Computed values

Calculations on the initial uptake of bis(ethylcyclopentadienyl)ruthenium after the inhibitor butanal (100 Pa; a layer with a one-molecule gap in each cell wherever it stays) on bare Ru(0001) compared with β-Si3N4(0001) terminated by 6.0 OH and 6.0 NH groups per nm² (at 10 Pa precursor) with transition-state theory on rev-vdW-DF2//r2SCAN+rVV10 (no better than guessing on published processes) (remark: this method missed its lab check on sticking probabilities; first steps on ideal surfaces, not a film's selectivity; the slab has a lower form; this approach missed its lab check on selectivity; uptake on Ru(0001) may be too high) yield a log₁₀ of the uptake-rate ratio of Ru(0001) to hydroxylated Si3N4 at 150 °C of 22.0, a log₁₀ of the uptake-rate ratio of Ru(0001) to hydroxylated Si3N4 at 250 °C of 17.1 and a log₁₀ of the uptake-rate ratio of Ru(0001) to hydroxylated Si3N4 at 350 °C of 13.4.

Calculations on the isolated neutral Cl–Tc diatomic system (lowest state found, referenced to the free atoms) with scalar-relativistic r2SCAN (remark: not checked against measurements) yield an interaction energy at a separation of 0.25 Å of 7901.7 eV, an interaction energy at a separation of 0.3 Å of 5214.0 eV, an interaction energy at a separation of 0.35 Å of 3634.3 eV, an interaction energy at a separation of 0.4 Å of 2546.0 eV, an interaction energy at a separation of 0.45 Å of 1814.4 eV and an interaction energy at a separation of 0.5 Å of 1332.1 eV.